We ran GGA-PBE on In<sub>3</sub>Ga<sub>4</sub>As<sub>3</sub>Sb<sub>4</sub> (space group R3m) (uniaxial strain ∥ [0001]: +3%) and found that its elastic strain energy is 6.789 meV per atom and its axial stress under uniaxial loading (tensile positive) is 2.403 GPa.